Computed values

HSE gives a hydrogen interstitial defect complexed with a hydrogen interstitial defect (H_i–H_i) in h-boron nitride [P6_3/mmc] (at the measured lattice, charge +1, spin 1/2, about Cs symmetry, nucleus: N with 3 B at 1.46 Å, 1.86 Å from the atom with the most spin) (remark: this charge is never the stable one) a ¹⁴N HFC principal value A_ii (lowest in magnitude) of 9.64 MHz, a ¹⁴N principal hyperfine coupling constant (middle by magnitude) of 9.66 MHz, a largest-magnitude principal value of the ¹⁴N hyperfine tensor of 34.4 MHz and a core-polarization contribution to the ¹⁴N isotropic hyperfine coupling constant of -7.87 MHz. RPBE-D3//r2SCAN+rVV10 predicts that AlEt3 adsorbed on Si(111), with one CH3 on each top Si atom (molecular adsorption, coverage 0.87 nm⁻²) (remark: not checked against measurements; counts from the monomer, though the vapour can be largely dimers) has an adsorption energy, defined as E(adsorbate/surface) − E(surface) − E(free adsorbate) of -0.56 eV. RPBE//rev-vdW-DF2 predicts that CH3CCH adsorbed on the Al/Sc termination of Al3Sc(111) (remark: the same calculation in rev-vdW-DF2 missed its lab check on binding energies) has a ΔG of adsorption at 200 °C and a pressure of 10 Pa, harmonic adsorbate model of -0.15 eV, a ΔG of adsorption at 300 °C and a pressure of 10 Pa, harmonic adsorbate model of 0.11 eV and a ΔG of adsorption at 400 °C and a pressure of 10 Pa, harmonic adsorbate model of 0.37 eV. r2SCAN-D4//ωB97X-D3(BJ) predicts that the gas-phase dissociative electron attachment e⁻ + Me2S → CH3SCH2⁻ (rearranged) + H (parent molecule: dimethyl sulfide) (remark: not checked against measurements) has a thermodynamic energy threshold E_thr at 0 K of 1.70 eV.